Simulation summary

## SrTiF6 (R-3m), -2.25% biaxial strain in the (0001) plane, other dimensions held
HSE results
theoretical direct gap E_g,dir: 6.675 eV

## ordered La2Se0.75S2.25 (#6)
LDA results
remark: doubtful: it includes the strain energy of another functional's geometry
E_f: -2.25 eV atom⁻¹

## W2RhNi (Pmm2)
GGA-PBEsol results
mean atomic volume: 13.8 Å³ per atom

## SiGe9 (I-4m2), +0.8% uniaxial strain along [110]
r²SCAN results
remark: without LO-TO splitting
top zone-centre optical mode: 396 cm^-1